{"compound": "Ti₅HfC₄", "space_group": "Cm", "method": "r²SCAN, for the best-conducting or the mean polarisation", "remark": "above a zero of ε1 at 0.94 eV that is too damped to count", "Epl of the lowest plasmon mode (best-conducting or average polarization) [eV]": 17.69}
{"compound": "Ga₃RuHo", "space_group": "Pm3̄m", "method": "r²SCAN, for the best-conducting or the mean polarisation", "remark": "above a zero of ε1 at 0.94 eV that is too damped to count", "Epl of the lowest plasmon mode (best-conducting or average polarization) [eV]": 16.91}